## Sc2BaS3 [P-3m1], Ta-for-Sc substitution (TaSc), substituted fraction x = 1/8
optB88-vdW results
density of electronic states g(E) within roughly 0.4 eV on either side of the Fermi level: 0.442 states/eV per atom